First-principles data

With HSE, we obtain for interstitial B in alpha-AlF3 (space group R-3c) a dNN(B–F) at q = +3 of 1.35 Å, a dNN(B–F) at q = +1 of 1.45 Å, a dNN(B–F) at q = 0 of 1.28 Å and a dNN(B–F) at q = -1 of 1.36 Å.
Calculations on B_Ca in fluorite CaF2 with DD-RSH-CAM yield a dNN(B–F) at q = -3 of 1.44 Å, a magnitude of the B displacement from its lattice site for defect charge -3 of 1.78 Å, a dNN(B–Ca) at q = -5 of 2.47 Å and a magnitude of the B displacement from its lattice site for defect charge -5 of 1.48 Å.